Calculated properties

r²SCAN gives interstitial vanadium in α-aluminium oxide (in the lowest-energy configuration along its migration path) (remark: not checked against measurements) a relaxation volume at charge +2, Fermi level at the top of the valence band of 14.3 Å3 and a relaxation volume at charge +2, Fermi level at the bottom of the conduction band of 30.2 Å3. DD-r2SCAN gives a magnesium–magnesium defect pair (Mg_Ga–Mg_Ga) in gallium(III) nitride (most stable geometry for each charge state) (remark: the pair may not be bound; not checked against measurements) a relaxation volume at charge -2, Fermi level at the top of the valence band of 6.7 Å3, a relaxation volume at charge -2, Fermi level at the bottom of the conduction band of -5.4 Å3, a biaxial strain coefficient of the formation energy ((001) plane, tensile strain positive) in charge state -2, Fermi energy at the valence-band maximum of -107 meV/%, a lowest slope of formation energy vs. tensile strain among defect orientations, uniaxial stress along [100], charge -2, Fermi level at the valence band maximum of -37 meV/% and a max ∂E_form/∂ε for [100] uniaxial stress, tension positive, maximum taken over orientations, charge state q = -2, ε_F = VBM of -34 meV/%. r²SCAN gives a vacancy–boron defect pair (V_Si–B_Si) in 3C-silicon carbide (most stable geometry for each charge state) (remark: the spin is unsure; not checked against measurements) a relaxation volume at charge -1, Fermi level at the top of the valence band of -3.2 Å3, a relaxation volume at charge -1, Fermi level at the bottom of the conduction band of -2.7 Å3, a minimum dE_f/dε over defect orientations for biaxial tensile strain in the (001) plane, q = -1, E_F at the VBM of 35 meV/%, a maximum dE_f/dε over defect orientations for biaxial tensile strain in the (001) plane, q = -1, E_F at the VBM of 74 meV/%, a lowest slope of formation energy vs. tensile strain among defect orientations, uniaxial stress along [110], charge -1, Fermi level at the valence band maximum of 18 meV/% and a max ∂E_form/∂ε for [110] uniaxial stress, tension positive, maximum taken over orientations, charge state q = -1, ε_F = VBM of 39 meV/%. DD-r2SCAN gives a carbon–tellurium defect pair (C_i–Te_Si) in silicon (most stable geometry for each charge state) a relaxation volume at charge +2, Fermi level at the top of the valence band of 19.4 Å3, a relaxation volume at charge +2, Fermi level at the bottom of the conduction band of 14.0 Å3, a minimum dE_f/dε over defect orientations for biaxial tensile strain in the (001) plane, q = +2, E_F at the VBM of -269 meV/%, a maximum dE_f/dε over defect orientations for biaxial tensile strain in the (001) plane, q = +2, E_F at the VBM of -29 meV/%, a lowest slope of formation energy vs. tensile strain among defect orientations, uniaxial stress along [110], charge +2, Fermi level at the valence band maximum of -161 meV/% and a max ∂E_form/∂ε for [110] uniaxial stress, tension positive, maximum taken over orientations, charge state q = +2, ε_F = VBM of 21 meV/%. HSE06 predicts that a nitrogen–barium defect pair (N_O–Ba_Hf) in monoclinic hafnium dioxide (most stable geometry for each charge state) (remark: not checked against measurements) has a relaxation volume at charge -1, Fermi level at the top of the valence band of 19.3 Å3, a relaxation volume at charge -1, Fermi level at the bottom of the conduction band of 19.2 Å3, a biaxial strain coefficient of the formation energy ((001) plane, tensile strain positive) in charge state -1, Fermi energy at the valence-band maximum of -339 meV/% and a strain coefficient of the formation energy for uniaxial stress along [100], tension positive, charge state q = -1, E_F = VBM of -96 meV/%. PBEsol predicts that interstitial cobalt (Co_i) in orthorhombic disilicon dinitride oxide in Cmc21, #36 (in the lowest-energy configuration along its migration path) (remark: a rival form or path lies close; not checked against measurements) has a relaxation volume of the defect with charge 0 of -4.2 Å3. DD-r2SCAN predicts that tellurium on the antimony site (Te_Sb) in gallium antimonide (most stable geometry for each charge state) (remark: not checked against measurements) has a relaxation volume at charge +1, Fermi level at the top of the valence band of 6.3 Å3, a relaxation volume at charge +1, Fermi level at the bottom of the conduction band of 29.6 Å3, a biaxial strain coefficient of the formation energy ((001) plane, tensile strain positive) in charge state +1, Fermi energy at the valence-band maximum of -25 meV/% and a strain coefficient of the formation energy for uniaxial stress along [110], tension positive, charge state q = +1, E_F = VBM of -12 meV/%. r2SCAN (VASP) gives Pb replacing Au at the coherent twin interface with (111) twin plane in cubic gold in Fm-3m, #225 a defect relaxation volume away from the fault, in the bulk-like region of 10.0 Å3. r²SCAN predicts that interstitial bromine (Br_i) in hexagonal tungsten carbide in P-6m2, #187 (alternative low-energy site, Br kicks out a host C atom and occupies its site, coordinated by 6 W and 9 C, 0.07 Å from the nearest ideal C position, with host C displaced off-lattice) (remark: rough, from a coarse k-mesh) has a relaxation volume ΔV_rel of 21.0 Å3. HSE06 predicts that interstitial carbon (C_i) in zircon (ZrSiO4) (in the lowest-energy configuration along its migration path) (remark: a rival form or path lies close; not checked against measurements) has a relaxation volume at charge -2, Fermi level at the top of the valence band of 11.7 Å3 and a relaxation volume at charge -2, Fermi level at the bottom of the conduction band of 2.9 Å3. r²SCAN gives a carbon–carbon defect pair (C_As–C_As) in CuAu-I ordered InGaAs2 (ordered alloy, lowest-energy configuration for each charge state) (remark: the pair may not be bound; not checked against measurements) a relaxation volume at charge -2, Fermi level at the top of the valence band of -57.5 Å3, a relaxation volume at charge -2, Fermi level at the bottom of the conduction band of -88.2 Å3, a biaxial strain coefficient of the formation energy ((001) plane, tensile strain positive) in charge state -2, Fermi energy at the valence-band maximum of 310 meV/%, a min ∂E_form/∂ε for uniaxial stress along tetragonal [100], tension positive, minimum taken over orientations, charge state q = -2, ε_F = VBM of 141 meV/% and a maximum strain derivative of the defect formation energy over orientations, uniaxial tension along [100] of the tetragonal cell, charge state -2, Fermi level at the VBM of 164 meV/%. HSE06 predicts that a scandium–fluorine defect pair (Sc_Zr–F_O) in baddeleyite (zirconium oxide) (most stable geometry for each charge state) (remark: not checked against measurements) has a relaxation volume of the defect with charge 0 of -0.3 Å3, a dE_f/dε for biaxial strain in the (001) plane, tension positive, q = 0 of 13 meV/% and a strain derivative of the defect formation energy under uniaxial tension along [100], charge state 0 of -7 meV/%. HSE06 gives a titanium–lanthanum defect pair (Ti_Hf–La_Hf) in zircon-type hafnium orthosilicate (most stable geometry for each charge state) (remark: not checked against measurements) a relaxation volume of the defect with charge 0 of 11.6 Å3. r²SCAN gives a vacancy–calcium defect pair (V_Mg–Ca_Mg) in magnesia (in the lowest-energy configuration along its migration path) (remark: not checked against measurements) a relaxation volume at charge -2, Fermi level at the top of the valence band of 13.7 Å3 and a relaxation volume at charge -2, Fermi level at the bottom of the conduction band of -5.9 Å3. HSE06 gives a zirconium–boron defect pair (Zr_Al–B_Al) in aluminum nitride (most stable geometry for each charge state) (remark: not checked against measurements) a relaxation volume of the defect with charge 0 of -1.2 Å3, a dE_f/dε for biaxial strain in the (001) plane, tension positive, q = 0 of -62 meV/%, a dE_f/dε for uniaxial stress ∥ [100] (ε > 0 in tension, q = 0, min. over orientations) of -55 meV/% and a maximum ∂E_form/∂ε over orientations, uniaxial tension along [100] with lateral relaxation, charge state 0 of -5 meV/%. r²SCAN predicts that C migration by the interstitial mechanism in Os in P63/mmc (at the highest saddle for diffusion in three dimensions, C next to 3 Os) (remark: rough, from a coarse k-mesh) has a relaxation volume ΔV_rel of 10.6 Å3. DD-r2SCAN gives N on O's site next to a vacancy of La in rhombohedral LaAlO3 in R-3c (in its lowest form at each charge) (remark: rough, as the host's stress is far from linear; not checked against measurements) a relaxation volume at charge -3, Fermi level at the top of the valence band of 3.0 Å3 and a relaxation volume at charge -3, Fermi level at the bottom of the conduction band of 6.9 Å3. HSE06 predicts that a silicon–selenium defect pair (Si_As–Se_As) in gallium(III) arsenide (most stable geometry for each charge state) has a relaxation volume of the defect with charge 0 of 2.3 Å3, a (dE_f/dε_∥)_min over orientations, (001) biaxial strain, tension positive, q = 0 of -13 meV/%, a max. slope of formation energy vs. (001) biaxial tensile strain across orientational variants of the defect, charge 0 of -9 meV/%, a dE_f/dε for uniaxial stress ∥ [110] (ε > 0 in tension, q = 0, min. over orientations) of -7 meV/% and a maximum ∂E_form/∂ε over orientations, uniaxial tension along [110] with lateral relaxation, charge state 0 of -4 meV/%. r²SCAN predicts that the rearranged defect that began as C on Ca's site in Al4Ca in I4/mmm (remark: a host atom left its site as it relaxed; may depend on the cell's size) has a point-defect relaxation volume from a 180-site supercell calculation of -23.9 Å3, a shortest defect–Al distance of 1.97 Å and a displacement of the C defect atom from its original site of 2.24 Å. r²SCAN gives the rearranged defect that started as O on the Al site in cubic lithium aluminide in Fd-3m, #227 (remark: a host atom left its site as it relaxed; probably only metastable against splitting into two defects) a point-defect relaxation volume from a 256-site supercell calculation of 4.4 Å3, a shortest defect–Al distance of 1.76 Å and a displacement of the O defect atom from its original site of 1.60 Å. DD-r2SCAN gives a tantalum–gallium defect pair (Ta_Hf–Ga_Hf) in HZO in Pc, #7 (ordered alloy, lowest-energy configuration for each charge state) (remark: not checked against measurements) a relaxation volume at charge -1, Fermi level at the top of the valence band of -1.6 Å3 and a relaxation volume at charge -1, Fermi level at the bottom of the conduction band of -3.8 Å3. r²SCAN gives interstitial B in zinc-blende ZnS in F-43m (in the lowest form on its migration path) (remark: a rival form or path lies close; not checked against measurements) a relaxation volume at charge -1, Fermi level at the top of the valence band of 17.9 Å3 and a relaxation volume at charge -1, Fermi level at the bottom of the conduction band of 8.5 Å3. DD-r2SCAN predicts that an oxygen–indium defect pair (O_i–In_Ga) in beta-gallia (most stable geometry for each charge state) (remark: the pair may not be bound; not checked against measurements) has a relaxation volume of the defect with charge 0 of 15.2 Å3, a dE_f/dε for biaxial strain in the (001) plane, tension positive, q = 0 of -231 meV/% and a strain derivative of the defect formation energy under uniaxial tension along [100], charge state 0 of -21 meV/%. DD-r2SCAN gives titanium on the yttrium site (Ti_Y) in C-type yttrium(III) oxide (most stable geometry for each charge state) (remark: not checked against measurements) a relaxation volume of the defect with charge 0 of -10.6 Å3.